DFT results

Calculations on ordered CaS0.5Se0.5 in R3m, rhombohedral with DFT-HSE06 yield a density of 3.181 g/cm³, a mean distance to the nearest neighbour of 2.891 Å, a lattice constant a of 4.046 Å, a lattice constant c of 21.12 Å and a mean distance from the Ca site to its 6 nearest neighbours of 2.926 Å. Calculations on ordered Mo0.5W0.5Se0.5S1.5 in Cm, monoclinic with r2SCAN+D3(BJ) yield a density of 6.776 g/cm³, a mean distance to the nearest neighbour of 2.421 Å, a lattice constant a of 25.75 Å, a lattice constant b of 3.200 Å, a lattice constant c of 5.538 Å and a β of the conventional cell of 102.3 °.